Simulation summary

Formula & Symmetry & Case & Method & Computed E$_g$ (direct) [eV] \\
\hline
hemusite (MoSnCu$_6$S$_8$) & - & - & LC-ωPBE & 6.765 \\
Si$_5$H$_{10}$N$_2$Te$_2$ & C2/c, No. 15 & at 6 GPa & HSE06 & 2.771 \\
K4CdAsP & R3m & - & HSE06@PBE & 1.402 \\
VCoSi & F-43m & - & r2SCAN+rVV10 & 1.367 \\
Cd$_2$SiO$_4$ & I4/mmm, No. 139 & - & HSE06 & 3.404 \\
monoclinic SnCuYS3 & P21/m, monoclinic & +3% equibiaxial strain in (001) & DD-RSH-CAM+SOC & 2.419 \\
LiAlPb2O6 & R3 & - & AM05 & 0.994 \\
AsCl$_5$ & C2/m, No. 12 & at 1 GPa & GW (G0W0@r2SCAN) & 3.067 \\